Relaxed structures from a DFT study of these cases:
- an N dangling bond (backed by three Ga) with added OH near the interface of Si3N4 on the polar faces of GaN
- an N dangling bond (backed by three Ga) near the interface of Si3N4 on the polar faces of GaN

They can include metastable forms and reference structures, such as a clean host or a free molecule. Learned potentials proposed many of the starting structures, and made any amorphous part.

A periodic cell (Ga75H21N146OSi50, charge +1, net moment 1 μB), relaxed in HSE06:
293
Lattice="11.4786 0 0 -0.4415 11.4701 0 -0.2932 -0.2245 23.9293" pbc="T T T"
N 10.16 1.233 0.423
N 0.043 6.622 0.53
N 9.191 4.407 0.686
N 1.683 0.422 0.847
N 6.993 1.963 0.804
N 3.841 2.706 0.837
N 0.771 3.563 0.832
N 6.131 4.972 0.764
N 8.21 7.336 0.845
N 2.158 8.853 0.837
N 10.529 9.632 0.759
N 4.307 11.078 0.771
N 3.052 5.77 0.878
N 5.244 8.076 0.904
N 7.415 10.386 0.967
Ga 8.739 2.49 1.255
Ga 10.124 7.827 1.273
Ga 9.226 10.971 1.301
Ga 6.53 0.269 1.447
Ga 0.406 1.676 1.356
Ga 5.684 3.155 1.425
Ga 10.962 4.866 1.419
Ga 4.739 6.252 1.432
Ga 1.783 7.027 1.379
Ga 0.833 10.176 1.396
Ga 3.369 0.894 1.456
Ga 2.585 4.077 1.474
Ga 7.839 5.508 1.49
Ga 3.895 9.341 1.51
Ga 6.957 8.639 1.594
N 10.068 7.83 3.243
N 0.349 1.737 3.33
N 8.792 2.501 3.265
N 10.962 4.825 3.334
N 9.205 10.934 3.276
N 6.527 0.189 3.393
N 3.468 0.94 3.402
N 5.648 3.254 3.374
N 2.566 3.995 3.41
N 7.867 5.542 3.388
N 4.808 6.312 3.391
N 1.68 7.086 3.354
N 3.898 9.361 3.42
N 0.8 10.114 3.36
N 6.99 8.611 3.475
Ga 1.672 0.444 3.989
Ga 10.087 1.23 3.99
Ga 7.008 1.99 3.965
Ga 3.892 2.725 4.037
Ga 0.798 3.502 4.003
Ga 9.211 4.257 3.991
Ga 6.088 5.022 4.036
Ga 3.011 5.8 3.993
Ga -0.072 6.599 4
Ga 8.339 7.329 4.023
Ga 2.108 8.857 4.031
Ga 10.511 9.634 3.955
Ga 7.45 10.431 4.018
Ga 5.211 8.078 4.074
Ga 4.337 11.155 4.064
N 10.086 1.216 5.949
N 7.001 1.981 5.93
N 9.208 4.269 5.934
N -0.08 6.582 5.946
N 10.515 9.637 5.916
N 1.679 0.452 5.957
N 3.895 2.737 5.981
N 0.801 3.507 5.953
N 6.107 5.028 5.968
N 3.013 5.801 5.95
N 8.335 7.339 5.954
N 5.218 8.091 5.998
N 2.121 8.871 5.972
N 7.447 10.41 5.96
N 4.337 11.155 6.001
Ga 6.553 0.205 6.607
Ga 3.438 0.959 6.627
Ga 0.372 1.727 6.625
Ga 8.757 2.486 6.59
Ga 5.666 3.237 6.599
Ga 2.569 4.018 6.605
Ga 10.973 4.787 6.591
Ga 7.877 5.547 6.571
Ga 4.774 6.294 6.61
Ga 1.699 7.081 6.595
Ga 10.094 7.873 6.604
Ga 6.996 8.621 6.584
Ga 3.885 9.368 6.62
Ga 0.796 10.146 6.618
Ga 9.211 10.905 6.61
N 8.754 2.493 8.539
N 5.662 3.233 8.546
N 10.986 4.79 8.541
N 7.875 5.562 8.504
N 1.708 7.084 8.534
N 10.102 7.9 8.55
N 6.992 8.623 8.523
N 6.543 0.191 8.564
N 3.44 0.962 8.579
N 0.383 1.725 8.594
N 2.572 4.016 8.56
N 4.782 6.285 8.552
N 3.886 9.353 8.556
N 0.808 10.144 8.587
N 9.21 10.905 8.568
Ga 9.201 4.297 9.132
Ga -0.061 6.598 9.144
Ga 8.329 7.351 9.127
Ga 5.229 8.079 9.147
Ga 10.082 1.224 9.196
Ga 6.989 1.976 9.193
Ga 3.891 2.747 9.22
Ga 0.828 3.512 9.242
Ga 6.123 5.013 9.163
Ga 3.006 5.797 9.204
Ga 2.125 8.855 9.223
Ga 7.439 10.394 9.192
Ga 4.314 11.137 9.182
Ga 1.7 0.438 9.283
Ga 10.54 9.675 9.287
N 8.341 7.374 11.041
N 10.06 1.241 11.135
N 9.196 4.337 11.056
N 6.138 4.98 11.112
N 3.001 5.802 11.149
N -0.064 6.632 11.064
N 5.244 8.043 11.083
N 4.277 11.088 11.117
N 6.99 1.958 11.159
N 3.892 2.755 11.174
N 0.825 3.528 11.237
N 2.141 8.829 11.181
N 7.428 10.391 11.161
N 1.714 0.425 11.263
N 10.55 9.738 11.319
Ga 6.474 0.153 11.718
Ga 8.771 2.562 11.702
Ga 10.957 4.865 11.657
Ga 7.869 5.619 11.72
Ga 4.795 6.247 11.709
Ga 10.087 7.893 11.738
Ga 6.997 8.583 11.71
Ga 3.927 9.276 11.749
Ga 0.35 1.712 11.848
Ga 5.663 3.214 11.775
Ga 1.67 7.049 11.822
Ga 3.488 0.96 11.861
Ga 2.601 4.051 11.924
Ga 9.126 10.999 11.863
Ga 0.925 10.103 12.006
H 3.755 1.113 13.448
H 0.21 1.526 13.393
N 6.109 0.003 13.554
N 8.947 2.948 13.554
N 10.795 5.196 13.594
N 8.083 5.769 13.636
N 5.016 6.09 13.605
N 9.992 7.812 13.637
N 6.983 8.273 13.603
N 1.394 7.128 13.749
N 4.056 8.669 13.747
N 2.947 4.275 13.805
N 9.028 -0.001 13.942
N 5.575 3.124 13.874
H -0.016 4.534 14.013
N 1.565 9.812 13.964
H 6.544 3.378 14.092
Si 9.154 4.569 14.083
H 4.264 9.605 14.125
Si 8.399 7.407 14.155
Si 5.494 7.599 14.195
Si -0.224 6.833 14.271
Si 4.551 4.639 14.359
H 0.453 2.66 14.472
Si 2.38 8.335 14.483
H 9.324 10.972 14.488
Si 5.608 1.332 14.578
Si 6.964 11.178 14.623
Si 8.84 1.715 14.717
N 0.556 3.399 15.171
N 7.26 1.37 15.289
Si 2.178 3.912 15.277
Si 0.898 10.596 15.257
N 1.524 0.803 15.512
N 10.676 10.647 15.686
N 9.204 4.324 15.751
N 4.661 0.466 15.903
N 10.102 1.839 15.918
N 3.368 2.743 15.854
N 5.696 7.642 15.909
N 8.469 7.844 15.868
N 6.597 10.17 15.933
N -0.395 6.785 16.027
N 4.704 4.832 16.091
Si 10.614 3.464 16.179
N 2.807 8.044 16.177
Si -0.095 0.807 16.281
Si 3.026 1.178 16.277
H 9.034 5.112 16.359
N 1.951 5.255 16.415
Si 7.039 8.581 16.437
Si 9.804 7.58 16.911
Si 4.38 7.93 16.9
N 1.291 10.03 16.902
Si 5.274 10.866 16.907
Si 4.538 3.341 16.98
H 6.414 2.047 17.053
Si 3.45 5.395 17.206
Si 0.495 5.756 17.161
Si -0.36 10.2 17.302
N 4.255 9.579 17.527
N 11.065 4.224 17.621
Si 2.519 9.169 17.595
N 5.696 2.355 17.713
N 2.596 1.351 17.925
H 6.795 6.1 17.947
N 10.305 8.918 17.95
N -0.145 0.316 18.009
N 9.4 6.452 18.13
N 4.072 6.701 18.104
N 6.854 0.124 18.164
N 3.513 4.005 18.211
N 7.104 8.764 18.159
H 2.042 0.614 18.332
H 8.775 2.153 18.628
N 0.611 6.758 18.596
Si 2.684 2.726 18.93
Si 7.944 6.019 18.864
Si 7.384 10.368 18.851
Si 5.91 1.281 19.137
N 9.655 2.221 19.13
Si 10.078 3.903 19.061
N 2.131 8.851 19.337
Si 10.375 0.698 19.422
N 8.373 4.449 19.378
Si 10.585 6.525 19.4
N 8.984 10.678 19.524
Si 10.125 9.303 19.643
Si 6.523 8.143 19.725
Si 4.29 6.279 19.815
N 4.989 -0.069 19.95
Si 1.625 7.269 19.932
N 1.319 3.029 19.968
N 3.83 2.289 20.109
N 10.957 4.984 20.085
N 5.445 4.911 20.193
N 2.584 5.864 20.266
N 7.509 6.896 20.333
N 4.917 7.935 20.271
N 6.652 9.784 20.302
N 6.404 2.478 20.361
Si 7.124 4.033 20.448
N 9.904 7.789 20.354
N 2.155 0.317 20.509
Si 1.154 4.658 20.606
N -0.01 9.894 20.593
Si 1.734 10.062 20.574
Si 4.902 3.366 20.743
Si 3.787 0.735 20.793
Si 4.78 9.742 20.779
N 11.001 0.948 21.14
Si 1.147 1.601 21.05
H -0.365 10.707 21.108
Si 8.729 7.347 21.53
N 0.729 7.367 21.548
H 0.18 8.224 21.506
N 3.164 9.879 21.672
Si 7.234 10.294 21.848
N 8.338 0.426 22.103
N 7.382 4.291 22.187
N 8.426 9 22.188
N 0.826 4.827 22.32
H 7.548 1.002 22.413
N 4.523 3.612 22.408
N 9.613 6.021 22.357
N 5.559 10.17 22.387
N 4.089 0.933 22.47
Si 9.828 1.305 22.496
N 1.69 2.294 22.538
N 10.15 3.06 22.526
H 5.465 6.062 22.569
Si -0.111 6.227 22.638
Si 8.994 4.404 22.846
Si 3.43 2.391 23.047
Si 0.409 3.36 23.043
Si 5.796 4.652 22.95
Si 4.055 10.828 22.954
H 6.607 6.804 23.277
O 7.495 7.204 23.386
H 1.925 8.628 23.747
H 10.204 9.44 23.67
H 4.944 7.94 23.819
H 6.889 10.059 23.918

A periodic cell (Ga75H21N146OSi50), relaxed in HSE06:
293
Lattice="11.4786 0 0 -0.4415 11.4701 0 -0.2932 -0.2245 23.9293" pbc="T T T"
H 7.168 10.264 0.022
N 10.15 1.232 0.434
N 0.035 6.623 0.529
N 9.175 4.416 0.687
N 6.986 1.961 0.825
N 3.832 2.708 0.838
N 0.759 3.564 0.832
N 6.122 4.979 0.774
N 2.146 8.856 0.841
N 10.518 9.632 0.771
N 4.299 11.082 0.773
N 1.673 0.425 0.859
N 3.049 5.774 0.899
N 8.223 7.328 0.988
N 5.234 8.083 0.954
N 7.394 10.375 1.001
Ga 8.733 2.498 1.248
Ga 10.104 7.822 1.286
Ga 9.207 10.965 1.304
Ga 3.365 0.895 1.448
Ga 0.393 1.678 1.356
Ga 5.679 3.171 1.41
Ga 10.946 4.871 1.413
Ga 4.746 6.257 1.436
Ga 1.773 7.027 1.375
Ga 0.818 10.176 1.392
Ga 6.521 0.265 1.455
Ga 2.576 4.077 1.469
Ga 7.823 5.513 1.52
Ga 3.889 9.342 1.506
Ga 6.948 8.621 1.645
N 0.34 1.738 3.335
N 8.786 2.5 3.271
N 10.953 4.825 3.336
N 10.068 7.832 3.272
N 9.197 10.933 3.289
N 6.518 0.191 3.408
N 3.46 0.94 3.403
N 5.638 3.255 3.375
N 2.556 3.993 3.412
N 7.858 5.526 3.429
N 4.801 6.31 3.408
N 1.672 7.086 3.359
N 3.886 9.364 3.426
N 0.79 10.115 3.364
N 6.977 8.617 3.531
Ga 1.665 0.444 3.982
Ga 10.079 1.229 3.989
Ga 6.999 1.994 3.958
Ga 3.886 2.725 4.031
Ga 0.79 3.504 3.999
Ga 9.206 4.252 4
Ga 6.078 5.018 4.046
Ga 3.005 5.799 3.986
Ga -0.079 6.599 4.005
Ga 8.332 7.324 4.032
Ga 2.099 8.858 4.028
Ga 10.502 9.633 3.96
Ga 7.441 10.435 4.031
Ga 5.197 8.078 4.085
Ga 4.328 11.154 4.064
N 6.995 1.983 5.933
N 9.206 4.265 5.947
N 10.51 9.638 5.927
N 1.674 0.451 5.958
N 10.081 1.216 5.954
N 3.889 2.736 5.982
N 0.796 3.505 5.955
N 6.098 5.025 5.983
N 3.006 5.799 5.953
N -0.084 6.579 5.956
N 8.33 7.337 5.971
N 5.207 8.09 6.014
N 2.114 8.87 5.975
N 7.441 10.414 5.977
N 4.33 11.155 6.007
Ga 6.546 0.207 6.608
Ga 3.431 0.959 6.624
Ga 0.367 1.726 6.622
Ga 8.752 2.483 6.591
Ga 5.66 3.234 6.6
Ga 2.564 4.017 6.601
Ga 10.97 4.785 6.594
Ga 7.872 5.544 6.572
Ga 4.766 6.292 6.612
Ga 1.695 7.079 6.593
Ga 10.09 7.872 6.606
Ga 6.99 8.62 6.583
Ga 3.877 9.369 6.622
Ga 0.79 10.146 6.616
Ga 9.206 10.905 6.614
N 8.75 2.491 8.543
N 10.984 4.787 8.546
N 7.871 5.559 8.509
N 1.706 7.083 8.536
N 6.987 8.623 8.527
N 6.538 0.191 8.568
N 3.436 0.961 8.579
N 0.379 1.724 8.595
N 5.658 3.23 8.55
N 2.569 4.014 8.56
N 4.778 6.283 8.557
N 10.1 7.9 8.554
N 3.881 9.353 8.56
N 0.804 10.143 8.589
N 9.207 10.904 8.574
Ga 9.198 4.295 9.131
Ga -0.063 6.597 9.142
Ga 8.325 7.349 9.124
Ga 5.225 8.078 9.145
Ga 10.079 1.223 9.196
Ga 6.985 1.975 9.194
Ga 3.887 2.745 9.219
Ga 0.825 3.51 9.241
Ga 6.119 5.011 9.162
Ga 3.002 5.795 9.203
Ga 2.122 8.855 9.221
Ga 7.435 10.393 9.192
Ga 4.309 11.137 9.182
Ga 1.696 0.437 9.28
Ga 10.537 9.674 9.286
N 8.34 7.372 11.039
N 10.059 1.24 11.136
N 9.195 4.336 11.055
N 6.137 4.978 11.113
N 3 5.8 11.148
N -0.064 6.631 11.061
N 5.242 8.042 11.082
N 4.275 11.087 11.118
N 6.989 1.958 11.16
N 3.891 2.752 11.173
N 0.825 3.525 11.237
N 2.14 8.829 11.179
N 7.425 10.391 11.162
N 1.711 0.422 11.26
N 10.548 9.738 11.319
Ga 6.472 0.154 11.719
Ga 8.77 2.561 11.7
Ga 10.958 4.863 11.653
Ga 7.868 5.617 11.718
Ga 4.794 6.246 11.708
Ga 10.086 7.891 11.733
Ga 6.995 8.581 11.706
Ga 3.926 9.275 11.749
Ga 0.349 1.709 11.846
Ga 5.661 3.212 11.776
Ga 1.671 7.049 11.818
Ga 3.483 0.957 11.863
Ga 2.602 4.049 11.923
Ga 9.124 10.998 11.864
Ga 0.924 10.1 12.006
H 3.733 1.106 13.445
H 0.209 1.518 13.39
N 6.111 0.012 13.554
N 8.949 2.949 13.551
N 10.799 5.194 13.587
N 8.087 5.767 13.633
N 5.018 6.09 13.603
N 9.995 7.809 13.629
N 6.984 8.27 13.596
N 1.399 7.128 13.74
N 4.059 8.67 13.742
N 2.955 4.272 13.798
N 9.031 -0.003 13.938
N 5.58 3.124 13.873
H -0.012 4.532 14.008
N 1.57 9.81 13.957
H 6.551 3.378 14.086
Si 9.159 4.568 14.08
Si 8.401 7.407 14.15
H 4.266 9.603 14.125
Si 5.497 7.599 14.194
Si -0.219 6.832 14.262
Si 4.557 4.639 14.359
H 0.462 2.656 14.462
Si 2.384 8.333 14.481
H 9.329 10.973 14.486
Si 5.618 1.337 14.588
Si 6.967 11.18 14.622
Si 8.849 1.715 14.714
N 0.564 3.398 15.157
N 7.27 1.373 15.288
Si 2.186 3.908 15.27
Si 0.908 10.598 15.251
N 1.536 0.805 15.505
N 9.214 4.322 15.746
N 10.686 10.651 15.673
N 3.378 2.741 15.846
N 4.669 0.467 15.903
N 10.114 1.837 15.906
N 5.699 7.644 15.904
N 8.473 7.849 15.856
N 6.597 10.172 15.925
N -0.384 6.783 16.011
N 4.711 4.83 16.088
Si 10.624 3.461 16.171
N 2.812 8.04 16.17
Si -0.084 0.808 16.277
Si 3.034 1.179 16.278
H 9.053 5.109 16.359
N 1.961 5.253 16.398
Si 7.044 8.585 16.433
Si 9.813 7.581 16.895
Si 4.384 7.927 16.899
N 1.299 10.029 16.891
Si 5.281 10.867 16.914
Si 4.542 3.341 16.981
H 6.424 2.052 17.064
Si 0.506 5.75 17.147
Si 3.453 5.393 17.203
Si -0.353 10.201 17.291
N 4.255 9.577 17.518
N 11.081 4.215 17.61
Si 2.521 9.165 17.593
N 5.697 2.356 17.716
N 2.602 1.354 17.923
H 6.821 6.066 17.874
N 10.313 8.917 17.928
N -0.13 0.317 17.998
N 9.416 6.432 18.091
N 4.074 6.698 18.099
N 7.1 8.77 18.146
N 6.85 0.125 18.165
N 3.508 4.002 18.201
H 2.05 0.617 18.332
N 0.628 6.75 18.575
H 8.746 2.153 18.692
Si 7.951 6.001 18.816
Si 2.695 2.724 18.937
Si 7.381 10.368 18.858
Si 5.906 1.282 19.149
N 9.666 2.215 19.114
Si 10.081 3.895 19.05
N 2.126 8.848 19.328
Si 10.379 0.691 19.414
N 8.377 4.436 19.354
Si 10.598 6.511 19.363
N 8.99 10.678 19.488
Si 10.128 9.304 19.627
Si 6.525 8.135 19.714
Si 4.298 6.273 19.819
N 4.992 -0.072 19.95
Si 1.627 7.265 19.929
N 1.331 3.028 19.97
N 3.852 2.282 20.104
N 10.964 4.979 20.068
N 5.444 4.897 20.167
N 2.586 5.86 20.264
N 7.529 6.883 20.265
N 9.939 7.776 20.302
N 4.919 7.927 20.262
N 6.651 9.77 20.299
N 6.421 2.476 20.363
Si 7.125 4.045 20.443
N 2.156 0.32 20.503
Si 1.156 4.657 20.608
N -0.01 9.898 20.579
Si 1.737 10.063 20.571
Si 3.79 0.727 20.798
Si 4.917 3.359 20.762
Si 4.801 9.741 20.792
N 11.002 0.946 21.135
Si 1.147 1.6 21.053
H -0.367 10.707 21.099
N 0.729 7.365 21.544
Si 8.749 7.38 21.455
H 0.177 8.22 21.494
N 3.163 9.883 21.663
Si 7.287 10.169 21.873
N 8.365 0.345 22.116
N 7.365 4.315 22.174
N 8.301 8.849 22.244
N 0.807 4.826 22.317
N 9.594 6.038 22.34
H 7.557 0.899 22.413
N 4.534 3.612 22.416
N 5.56 10.159 22.39
N 4.082 0.93 22.474
Si 9.814 1.288 22.495
N 1.683 2.296 22.54
N 10.127 3.055 22.526
H 5.354 6.081 22.533
Si -0.133 6.23 22.632
Si 8.967 4.427 22.84
Si 5.782 4.741 22.945
Si 3.437 2.399 23.045
Si 0.39 3.356 23.038
Si 4.068 10.823 22.952
H 7.626 7.95 23.142
O 7.324 7.054 23.61
H 10.167 9.418 23.68
H 1.916 8.63 23.751
H 5.037 7.888 23.87

A periodic cell (Ga75H21N146OSi50, charge +2), relaxed in HSE06:
293
Lattice="11.4786 0 0 -0.4415 11.4701 0 -0.2932 -0.2245 23.9293" pbc="T T T"
H 7.164 10.259 0.018
N 10.148 1.232 0.431
N 0.031 6.625 0.526
N 9.17 4.416 0.685
N 6.979 1.961 0.816
N 3.829 2.711 0.835
N 0.752 3.567 0.831
N 6.116 4.981 0.77
N 2.145 8.86 0.831
N 10.514 9.633 0.761
N 4.293 11.086 0.77
N 1.667 0.439 0.916
N 3.039 5.774 0.949
N 5.229 8.085 0.944
N 8.214 7.326 0.977
N 7.39 10.375 0.996
Ga 8.723 2.499 1.25
Ga 10.091 7.824 1.283
Ga 9.2 10.963 1.304
Ga 0.361 1.698 1.368
Ga 5.681 3.173 1.414
Ga 10.935 4.875 1.417
Ga 4.767 6.265 1.438
Ga 1.746 7.047 1.387
Ga 0.806 10.159 1.391
Ga 6.523 0.266 1.456
Ga 3.389 0.902 1.461
Ga 2.561 4.051 1.479
Ga 7.822 5.513 1.522
Ga 3.888 9.345 1.505
Ga 6.946 8.623 1.644
N 0.337 1.738 3.336
N 8.782 2.499 3.268
N 10.949 4.824 3.336
N 10.064 7.832 3.266
N 9.193 10.932 3.285
N 6.515 0.191 3.405
N 3.455 0.94 3.405
N 5.634 3.254 3.374
N 2.552 3.997 3.413
N 7.853 5.525 3.427
N 4.792 6.308 3.402
N 1.668 7.086 3.356
N 3.883 9.364 3.422
N 0.788 10.118 3.355
N 6.973 8.615 3.527
Ga 1.661 0.445 3.991
Ga 10.069 1.226 3.991
Ga 6.996 1.991 3.962
Ga 3.887 2.726 4.037
Ga 0.781 3.506 4.005
Ga 9.2 4.251 4.002
Ga 6.076 5.015 4.048
Ga 3.001 5.801 3.998
Ga -0.088 6.599 4.007
Ga 8.327 7.323 4.032
Ga 2.1 8.862 4.031
Ga 10.495 9.631 3.959
Ga 7.437 10.433 4.031
Ga 5.194 8.08 4.085
Ga 4.329 11.152 4.067
N 6.992 1.981 5.934
N 9.203 4.263 5.947
N 10.509 9.636 5.922
N 1.671 0.449 5.959
N 10.079 1.214 5.952
N 3.885 2.734 5.984
N 0.795 3.503 5.956
N 6.093 5.024 5.982
N 3.002 5.797 5.956
N -0.086 6.577 5.954
N 8.328 7.334 5.969
N 5.203 8.086 6.011
N 2.111 8.868 5.973
N 7.439 10.412 5.974
N 4.327 11.153 6.006
Ga 6.544 0.204 6.607
Ga 3.428 0.955 6.626
Ga 0.363 1.723 6.623
Ga 8.749 2.481 6.59
Ga 5.658 3.232 6.601
Ga 2.561 4.015 6.606
Ga 10.965 4.783 6.594
Ga 7.87 5.542 6.571
Ga 4.763 6.291 6.615
Ga 1.691 7.078 6.595
Ga 10.086 7.87 6.603
Ga 6.988 8.617 6.581
Ga 3.874 9.366 6.622
Ga 0.787 10.142 6.617
Ga 9.204 10.903 6.611
N 8.749 2.486 8.542
N 10.983 4.783 8.547
N 7.869 5.555 8.508
N 1.705 7.077 8.539
N 6.985 8.618 8.525
N 6.536 0.186 8.568
N 3.434 0.957 8.582
N 0.379 1.72 8.597
N 5.655 3.226 8.553
N 2.567 4.009 8.566
N 4.774 6.279 8.562
N 10.098 7.895 8.552
N 3.879 9.349 8.56
N 0.803 10.14 8.589
N 9.206 10.901 8.571
Ga 9.195 4.29 9.127
Ga -0.066 6.593 9.139
Ga 8.323 7.345 9.12
Ga 5.224 8.075 9.141
Ga 10.077 1.219 9.194
Ga 6.986 1.968 9.188
Ga 3.886 2.738 9.214
Ga 0.821 3.504 9.237
Ga 6.118 5.008 9.157
Ga 3 5.791 9.201
Ga 2.12 8.85 9.216
Ga 7.435 10.388 9.184
Ga 4.309 11.133 9.178
Ga 1.694 0.433 9.279
Ga 10.534 9.669 9.279
N 8.338 7.366 11.038
N 10.061 1.236 11.137
N 9.194 4.33 11.054
N 6.137 4.974 11.116
N -0.065 6.625 11.061
N 5.241 8.034 11.083
N 4.275 11.08 11.118
N 6.99 1.95 11.159
N 3.892 2.743 11.181
N 0.826 3.52 11.245
N 3.001 5.789 11.162
N 2.138 8.82 11.179
N 7.427 10.383 11.156
N 1.711 0.417 11.266
N 10.547 9.73 11.315
Ga 10.952 4.859 11.647
Ga 6.476 0.143 11.707
Ga 8.771 2.555 11.696
Ga 7.871 5.613 11.709
Ga 4.799 6.242 11.698
Ga 10.083 7.887 11.725
Ga 6.996 8.578 11.699
Ga 3.924 9.269 11.739
Ga 0.346 1.702 11.849
Ga 5.669 3.205 11.756
Ga 1.665 7.045 11.809
Ga 3.485 0.942 11.861
Ga 2.603 4.032 11.895
Ga 9.126 10.991 11.853
Ga 0.917 10.093 11.991
H 3.753 1.106 13.449
H 0.213 1.532 13.399
N 6.124 -0.005 13.546
N 8.937 2.945 13.552
N 10.785 5.191 13.585
N 8.072 5.766 13.634
N 5.01 6.082 13.609
N 9.991 7.799 13.626
N 6.979 8.268 13.594
N 1.407 7.096 13.748
N 4.053 8.658 13.743
N 2.988 4.247 13.835
N 9.04 -0.011 13.934
N 5.593 3.115 13.892
H -0.031 4.525 14
N 1.554 9.781 13.957
H 6.572 3.357 14.081
Si 9.147 4.563 14.081
H 4.26 9.594 14.12
Si 8.396 7.407 14.151
Si 5.494 7.606 14.196
Si -0.229 6.82 14.265
Si 4.613 4.626 14.381
H 0.466 2.676 14.461
Si 2.386 8.32 14.485
H 9.339 10.965 14.479
Si 5.646 1.321 14.569
Si 6.98 11.162 14.614
Si 8.855 1.703 14.706
N 0.554 3.416 15.162
Si 0.903 10.585 15.248
N 7.279 1.357 15.287
Si 2.148 3.955 15.312
N 1.544 0.798 15.495
N 9.202 4.326 15.75
N 10.685 10.652 15.673
N 4.672 0.494 15.889
N 10.117 1.84 15.901
N 3.33 2.788 15.887
N 5.698 7.638 15.905
N 8.471 7.848 15.857
N 6.593 10.166 15.922
N -0.387 6.784 16.013
N 4.732 4.831 16.104
Si 3.044 1.17 16.248
Si 10.609 3.466 16.179
N 2.814 8.034 16.176
Si -0.087 0.806 16.27
H 9.037 5.116 16.358
N 1.962 5.282 16.421
Si 7.043 8.58 16.437
Si 9.81 7.583 16.899
Si 4.389 7.937 16.902
N 1.298 10.028 16.887
Si 5.289 10.875 16.91
Si 4.576 3.356 17.003
H 6.437 2.048 17.063
Si 3.462 5.412 17.216
Si 0.49 5.764 17.161
Si -0.352 10.201 17.293
N 4.249 9.592 17.503
N 11.081 4.221 17.614
Si 2.518 9.168 17.596
N 5.705 2.348 17.713
N 2.603 1.36 17.9
H 6.824 6.062 17.876
N 10.312 8.919 17.929
N -0.115 0.324 17.997
N 9.419 6.434 18.098
N 4.087 6.707 18.107
N 7.096 8.769 18.148
N 6.85 0.125 18.162
H 1.926 0.679 18.224
N 3.513 4 18.194
N 0.623 6.757 18.585
H 8.744 2.158 18.698
Si 7.952 6.003 18.821
Si 2.697 2.717 18.943
Si 7.382 10.367 18.858
N 9.67 2.217 19.108
Si 10.08 3.897 19.057
Si 5.908 1.275 19.159
N 2.13 8.849 19.325
Si 10.379 0.693 19.412
N 8.383 4.438 19.36
Si 10.594 6.519 19.377
N 8.992 10.682 19.48
Si 10.127 9.308 19.629
Si 6.529 8.137 19.72
Si 4.305 6.285 19.83
N 4.996 -0.076 19.948
Si 1.628 7.27 19.933
N 1.342 3.029 19.975
N 3.87 2.274 20.083
N 10.975 4.981 20.072
N 5.44 4.895 20.158
N 2.59 5.86 20.258
N 7.528 6.882 20.27
N 9.935 7.782 20.311
N 4.921 7.932 20.268
N 6.655 9.773 20.301
N 6.425 2.477 20.362
Si 7.133 4.043 20.446
N 2.157 0.327 20.483
Si 1.168 4.661 20.61
N -0.007 9.9 20.576
Si 1.737 10.068 20.561
Si 3.79 0.721 20.792
Si 4.92 3.356 20.762
Si 4.803 9.742 20.794
N 11 0.947 21.131
Si 1.143 1.595 21.051
H -0.367 10.706 21.098
N 0.731 7.364 21.543
Si 8.745 7.382 21.465
H 0.184 8.224 21.498
N 3.159 9.892 21.657
Si 7.286 10.174 21.877
N 8.362 0.35 22.112
N 7.36 4.316 22.173
N 0.818 4.824 22.322
N 9.596 6.034 22.337
N 8.296 8.852 22.251
H 7.554 0.905 22.41
N 4.524 3.615 22.412
N 5.558 10.161 22.391
N 4.077 0.932 22.468
Si 9.809 1.289 22.492
N 1.674 2.281 22.547
N 10.126 3.057 22.522
H 5.339 6.078 22.525
Si -0.134 6.23 22.632
Si 8.964 4.428 22.841
Si 5.78 4.743 22.943
Si 4.068 10.826 22.95
Si 3.436 2.397 23.043
Si 0.379 3.352 23.037
H 7.607 7.947 23.138
O 7.32 7.043 23.599
H 1.913 8.628 23.741
H 10.154 9.415 23.671
H 5.035 7.894 23.86
